Calculated properties

| compound | space group | case | method | result |
|---|---|---|---|---|
| rhombohedral AuLuSSe | R-3m | - | HSE06 | theoretical smallest direct gap 1.893 eV |
| BSi2P | I-42d | -1.2% uniaxial strain along [100] | LDA | theoretical band gap 0.15 eV |